DFT results

## FePtNi6 (Pmm2)
MACE-MPA-0 (machine-learned potential) results
incompressibility: 206 GPa